Computed values

r2SCAN+rVV10 run on 2H-MoSe2 (space group P63/mmc), In on Mo's site finished: minimum In–Se interatomic distance in charge state +1 = 2.68 Å, distance of the In atom from the lattice site, charge +1 = 0.12 Å, minimum In–Se interatomic distance in charge state -2 = 2.64 Å, distance of the In atom from the lattice site, charge -2 = 0.08 Å